| Compound | Theory | Remark | Energy of reaction with all species adsorbed separately [eV] |
|---|---|---|---|
| decomposition of surface-bound Ni(CH₂CHCH₂)₂ to surface-bound Ni(CH₂CHCH₂) and CH₂CHCH₂ on silicon-terminated NiSi₂(111) | r2SCAN+rVV10//rev-vdW-DF2 | this method puts whole depositions too far uphill | -0.65 |
| elementary step HF(ads) → F(ads) + H(ads) on the Si-terminated (011) surface of MnP-type RhSi (axes b < a < c) | RPBE//rev-vdW-DF2 | not checked against measurements | -1.51 |